amorphous SiO2 with 4.1 OH per nm², band of the skeletal bend at CH bonded to two C (the 2nd highest in wavenumber of 3 such; one mode per cell) at the reacting site after the step O-H* + SiPh(OMe)3 → O-SiPh(OMe)2* + MeOH, 1.5 nm² cell by DFT-PBEsol (remark: not checked against measurements; one small patch, and a learned potential made the glass; the product may have lower forms) -> out-of-plane IR intensity per cell 0.3 km/mol